{"formula": "CoCp(CO)2 adsorbed on bare NiAl(110)", "case": "adsorbed without dissociation, 1.08/nm²", "xc": "rev-vdW-DF2", "minimum C-Ni distance between adsorbate C and surface Ni [Å]": 1.89}
{"formula": "chd adsorbed on Ni(111)", "case": "chd: 1,3-cyclohexadiene", "xc": "rev-vdW-DF2", "nearest surface Ni distance from adsorbate C [Å]": 2.00, "d_max(C-C) within the adsorbate [Å]": 1.53}